We ran r²SCAN on rhombohedral CdZn<sub>4</sub>Se<sub>2</sub>Te<sub>3</sub> (No. 160) and found that its ΔE<sub>f</sub> is -0.65 eV atom⁻¹. When Pt2Cu2Al (I4/mmm) is calculated with LDA (remark: doubtful: it includes the strain energy of another functional's geometry), the ΔE<sub>f</sub> is -0.54 eV atom⁻¹. When hexagonal Zr<sub>2</sub>NTe (No. 194) is calculated with TM, the ΔE<sub>f</sub> is -1.33 eV atom⁻¹. We ran HSE on monoclinic PtGeS<sub>2</sub>Se (No. 12) (remark: doubtful: it includes the strain energy of another functional's geometry) and found that its ΔE<sub>f</sub> is -0.44 eV atom⁻¹. We ran GGA-PBEsol on monoclinic tantalum nickel silicide TaNiSi (No. 12) and found that its ΔE<sub>f</sub> is -0.67 eV atom⁻¹. When orthorhombic Ga<sub>3</sub>AlNAs<sub>3</sub> (No. 25) is calculated with r²SCAN, the ΔE<sub>f</sub> is -0.41 eV atom⁻¹. When Cd2HfO4 (C2/m) is calculated with MACE-MPA-0+D3(BJ) (machine-learned potential), the ΔE<sub>f</sub> is -2.23 eV atom⁻¹. We ran r²SCAN on hexagonal titanium copper carbide Ti<sub>2</sub>CuC (No. 194) and found that its ΔE<sub>f</sub> is -0.50 eV atom⁻¹. When monoclinic CdHgZn<sub>2</sub>Te<sub>2</sub>Se<sub>2</sub> (No. 8) is calculated with PET-OMat-S (machine-learned potential), the ΔE<sub>f</sub> is -0.45 eV atom⁻¹. When tetragonal Ga<sub>2</sub>PSb (No. 122) is calculated with MS2 (remark: doubtful: it includes the strain energy of another functional's geometry), the ΔE<sub>f</sub> is -0.24 eV atom⁻¹. When rhombohedral titanium platinum nitride Ti<sub>2</sub>PtN (No. 166) is calculated with HSE, the ΔE<sub>f</sub> is -1.40 eV atom⁻¹. We ran HSE on Ba4SSe3 (P4/mmm) and found that its ΔE<sub>f</sub> is -2.29 eV atom⁻¹. When Ca6MgCd3In2 (I4mm) is calculated with HSE, the ΔE<sub>f</sub> is -0.35 eV atom⁻¹. We ran BEEF-vdW on monoclinic barium strontium lanthanum fluoride BaSrLa<sub>2</sub>F<sub>10</sub> (No. 5) and found that its ΔE<sub>f</sub> is -4.20 eV atom⁻¹. We ran SevenNet-l3i5 (machine-learned potential) on hexagonal rubidium copper selenide RbCuSe (No. 187) and found that its ΔE<sub>f</sub> is -0.67 eV atom⁻¹. When cubic lanthanum aluminum oxide La<sub>6</sub>Al<sub>2</sub>O (No. 225) is calculated with vdW-DF-cx (remark: doubtful: it includes the strain energy of another functional's geometry), the ΔE<sub>f</sub> is -0.78 eV atom⁻¹. We ran vdW-DF3-opt1 on trigonal Ge<sub>3</sub>S<sub>2</sub>Se<sub>2</sub>Te<sub>2</sub> (No. 156) and found that its ΔE<sub>f</sub> is -0.12 eV atom⁻¹. When tetragonal barium calcium molybdenum oxide BaCaMo<sub>2</sub>O<sub>8</sub> (No. 82) is calculated with WC, the ΔE<sub>f</sub> is -2.64 eV atom⁻¹. We ran vdW-DF2 on trigonal Sn<sub>3</sub>PtS<sub>3</sub>Se<sub>5</sub> (No. 156) and found that its ΔE<sub>f</sub> is -0.30 eV atom⁻¹. We ran GGA-PBEsol on orthorhombic Na<sub>2</sub>PdF<sub>3</sub>Br (No. 38) and found that its ΔE<sub>f</sub> is -1.80 eV atom⁻¹. When tetragonal AuSbSn (No. 129) is calculated with GGA-PBEsol, the ΔE<sub>f</sub> is 0.02 eV atom⁻¹. When SrSnPbTe3 (Imm2) is calculated with r²SCAN, the ΔE<sub>f</sub> is -0.91 eV atom⁻¹. When orthorhombic TiIrRhCu intermetallic (No. 47) is calculated with vdW-DF-C09, the ΔE<sub>f</sub> is -0.54 eV atom⁻¹. We ran LDA on rhombohedral indium scandium oxide InScO<sub>2</sub> (No. 166) and found that its ΔE<sub>f</sub> is -1.89 eV atom⁻¹.